Computed values

DFT-r2SCAN gives Fe$_{2}$NiPt$_{3}$ (Cmmm, #65) a Fe-projected spin moment magnitude from a calculation with spin-orbit coupling of 3.40 μB, a Ni-projected spin moment magnitude from a calculation with spin-orbit coupling of 0.93 μB, a Pt-projected spin moment magnitude from a calculation with spin-orbit coupling of 0.43 μB and a total spin magnetic moment with spin-orbit coupling of 8.75 μB per formula unit.

r2SCAN+rVV10 predicts that Ba$_{2}$InSbS$_{5}$ (Cmc2$_{1}$, #36) has an electron effective mass m$_{e}$* along the a direction of 0.22 m0, an electron mass parallel to the c-axis of 0.79 m0 and an effective mass of electrons along the crystallographic b axis of 1.4 m0.

DFT-r2SCAN gives ScPd$_{4}$In (C2/m, #12) a reflectivity at 450 nm of 47 %, a reflectivity at 550 nm of 55 %, a reflectivity at 633 nm of 58 % and a reflectivity at 650 nm of 59 %.

DFT-r2SCAN predicts that Ba$_{3}$Sr$_{4}$Ag$_{2}$ (C2/m, #12) has a ΔH$_{f}$ of -0.11 eV atom⁻¹.

r2SCAN+U+rVV10 predicts that CsTl$_{2}$VCl$_{6}$ (R-3, #148) has a ΔH$_{f}$ of -1.52 eV atom⁻¹.

r2SCAN+rVV10 gives KCe2Te6 (Amm2) a D(E$_{F}$) with spin-orbit interaction of 0.53 per eV per atom.

r2SCAN+rVV10 gives Rb2BiPuTe4 (P2/m) a computed band gap E$_{g}$ of 0.60 eV.

DFT-r2SCAN predicts that Hf$_{2}$ZrAs (Cmcm, #63) has an average volume per atom of 20.4 Å3/atom.

DFT-r2SCAN predicts that Hf$_{5}$Ru$_{6}$Al (Immm, #71) has a Fermi-level DOS projected onto Hf 5d orbitals (per eV per Hf atom) of 0.12, a Fermi-level DOS projected onto Ru 4d orbitals (per eV per Ru atom) of 0.13 and a Fermi-level DOS projected onto Al 3p orbitals (per eV per Al atom) of 0.19.

DFT-r2SCAN gives the Mössbauer hyperfine parameters of 121Sb in TaVRu$_{2}$Sb$_{2}$ (Pm, #6) a ⟨δ⟩ relative to InSb of 2.94 mm/s.

DFT-r2SCAN gives VIrSi (Pnma) a D(E$_{F}$) with spin-orbit interaction of 0.07 per eV per atom and an E$_{coh}$ with spin-orbit coupling of 6.01 eV atom⁻¹.

DFT-r2SCAN predicts that URu2Rh (P4/mmm) has a worst-axis ρ$_{0λ}$ of 10.4 ×10⁻¹⁶ Ω m².

DFT-r2SCAN predicts that Y2HfRh5B2 (P4/mbm) has a ΔH$_{f}$ of -0.89 eV atom⁻¹.

r2SCAN+U predicts that La2AlVO6 (P21/c) has an effective mass of electrons along the crystallographic b axis of 1.4 m0 and an electron effective mass m$_{e}$* along the a direction of 2.3 m0.

DFT-r2SCAN predicts that ScFe$_{4}$P$_{2}$ (P4$_{2}$/mnm, #136) has an average Bader charge of Sc of 1.61 e, an average Bader charge of Fe of 0.25 e and an average Bader charge of P of -1.31 e.

DFT-r2SCAN gives MgHgF$_{6}$ (R-3, #148) a computed direct band gap of 1.53 eV and a computed band gap including spin-orbit coupling of 1.07 eV.